With r²SCAN, we obtain for Ga migration by the vacancy mechanism in WC (P-6m2) (on W's site, paired with a vacancy of W) (remark: not checked against measurements; activation energies built on it missed their lab check) a migration barrier within the (001) plane of 3.21 eV, an upper bound on the barrier to 3D long-range migration, E_m of 4.26 eV and a peak energy of the highest impurity–vacancy exchange step, measured from the most strongly bound impurity–vacancy pair of 0.78 eV.

Calculations on gaseous Sb(SH)2 (name: bis(sulfanyl)antimony) with binary-encounter-Bethe (BEB) theory on G0W0 levels//ωB97X-D3(BJ) (remark: not checked against measurements) yield an incident electron energy at maximum ionization cross section of 55 eV.

With r2SCAN on HSE06 geometries, we obtain for P on Si's site in ZrSiO4 (I41/amd) (charge -2, spin 1/2, about C1 symmetry, nucleus: Zr with 8 O at 2.10 to 2.34 Å, 3.1 Å from the atom with the most spin) (remark: this charge is never the stable one; the isotropic part lacks core polarization; in a test radical the isotropic part was over 25% off the all-electron value) a ⁹¹Zr dipolar hyperfine term T (A∥ = a_iso + 2T) of -1.40 MHz.

With binary-encounter-Bethe (BEB) theory on G0W0 levels//ωB97X-D3(BJ), we obtain for gaseous Mo(allyl)3 (name: tris(allyl)molybdenum) (remark: not checked against measurements) a total ionisation cross section σ_ion for 50 eV electrons of 31.7 Å², a total ionisation cross section σ_ion for 70 eV electrons of 32.8 Å², a total ionisation cross section σ_ion for 100 eV electrons of 31.3 Å², a total ionisation cross section σ_ion for 200 eV electrons of 24.3 Å², a total ionisation cross section σ_ion for 500 eV electrons of 14.0 Å² and a total ionisation cross section σ_ion for 1000 eV electrons of 8.46 Å².

With r2SCAN+rVV10, we obtain for a surface Rh atom (bonded to 9 Rh, and to Cl and W of the adsorbate; 0.1 Å above the adsorbate-free surface's top heavy atom) beside reacted WOCl4 (split into Cl2OW (on Rh) and 2 × Cl (on Rh)) on clean Rh(111) (areal coverage of 1.01 per square nanometer) (remark: other products may be lower) a shortest Rh–Rh bond of 2.62 angstrom, a longest Rh–Rh bond length of 2.79 angstrom, a rhodium–chlorine bond distance to the adsorbate of 2.49 angstrom and a rhodium–tungsten bond distance to the adsorbate of 2.59 angstrom.

Calculations on an O atom (neighbours Zn at 2.00 Å (which has 4 O), Zn at 2.00 Å (3 O), Zn at 2.14 Å (4 O), In at 2.22 Å (6 O); 3.25 Å from the defect) at an O vacancy (charge 0; the missing O was bonded to 4 Zn; nearest metals Zn at 1.6 Å, Zn at 1.8 Å, Zn at 1.8 Å, Zn at 2.2 Å and Zn at 2.7 Å) in amorphous In-Zn mixed oxide with a molar In-to-Zn ratio of 1:5 with r2SCAN ΔSCF (remark: not checked against measurements; a learned potential made the glass; it may ionize in a larger cell) yield an E_B(O 1s) − ⟨E_B(O 1s, defect-free film)⟩ of -0.26 eV.

With GGA-PBEsol, we obtain for the band of the antisymmetric C-H stretch of CH3 bonded to N (the 2nd highest in wavenumber of 3 such; 3 modes per cell) at the reacting site after the step Hf-O-H* + SiH(NMe2)3 → Hf-O-SiH(NMe2)2* + HNMe2 (earlier: HfCl4 binds at O-H and loses Cl as HCl, then H2O replaces the grafted group's Cl with OH, releasing HCl (three times)) on hydroxylated (101) face of α-cristobalite SiO2 with 4.9 OH nm⁻² present as single silanols (1.6 nm² surface cell) (remark: not checked against measurements; the product may have lower forms; rough, from few k-points) an in-plane IR intensity per cell (x + y) of 32 km/mol.

Calculations on the reaction TiF4* → TiF3* + F* on Al-terminated γ-TiAl(110) precovered with 19.0 Ti per nm² (supercell area of 1.37 nm²) with rev-vdW-DF2 (remark: the surface itself rearranges; the layer rearranges into a lower form than its reference) yield a length of the breaking Ti-F bond in the transition state of 2.82 angstrom, a rigid-slab imaginary frequency at the first-order saddle point, given as a positive number of 124 cm-1 and a ZPE difference between transition state and initial state of -0.02 eV.

Calculations on Ru at the Σ9 (221)[1-10] symmetric tilt grain boundary in fcc Ir (occupying Ir lattice sites, 2.25 solutes per nm²) with r²SCAN yield a closest Ru-Ir approach of 2.66 angstrom, a Bader charge q_B of the Ru impurity of 0.41 e and a change in grain boundary normal expansion with respect to the clean boundary of -0.01 angstrom.

With r²SCAN, we obtain for an O atom (bonded to 2 Ga and 1 Zn at 1.85 to 1.90 Å) in amorphous In-Ga-Zn oxide (In:Ga:Zn = 1:1:2) (defect-free, quenched sample 7) (remark: such values missed their lab check; a learned potential made the glass) an electric quadrupole coupling constant C_Q of the O-17 nucleus of 5.37 MHz and an electric-field-gradient (EFG) asymmetry η of 0.85.

With harmonic transition-state theory on optB88-vdW//rev-vdW-DF2, we obtain for SiH3CH3* → SiH2CH3* + H* on the Si-terminated TaSi2(10-12) surface with 7.9 CH3/nm² preadsorbed (supercell area of 1.53 nm²) (remark: the same calculation in rev-vdW-DF2 missed its lab check on clean surfaces' barriers; the surface itself rearranges; the layer rearranges into a higher form than its reference, and a lower one may exist; an adsorbed state may be short-lived; the layer has a lower arrangement that the search missed; counts from the reactant's rearranged layer; the top may be too high, as its layer is in a higher form than the reactant's; only an estimate, as no saddle converged) a log₁₀(k_−1/s⁻¹), reverse step, per site with θ = 1 for each reacting adsorbate, T = 300 °C of 7.0.

With r2SCAN ΔSCF, we obtain for a Ga atom (neighbours O at 1.83, 1.85, 1.90 and 1.91 Å; nearest metal Zn at 2.93 Å) in non-crystalline In–Ga–Zn oxide with [In]:[Ga]:[Zn] = 1:3:6 (pristine, quenched model 5) (remark: not checked against measurements; a learned potential made the glass) an E_B(Ga 2p) − ⟨E_B(Ga 2p, defect-free film)⟩ of 0.08 eV.